Computed values

According to DFT (r2SCAN), CaScMn2Ge2 [P-3m1] has a mean density of states in a window of roughly ±0.2 eV centred on EF of 0.558 states/eV per atom, a spin polarization near EF of -49.73 % and a maximum site-projected spin moment of 3.751 Bohr magnetons. According to DFT (LDA), B2 WMo [Pm-3m] (+2% biaxial strain in the (001) plane, other dimensions held) has a mean density of states in a window of roughly ±0.2 eV centred on EF of 0.541 states/eV per atom, a mean Fermi velocity ⟨vF⟩ of 6.252 10⁵ m/s, a strain energy per atom of 24.65 meV per atom and an average in-plane normal stress (+ tensile, − compressive) of 13.63 GPa.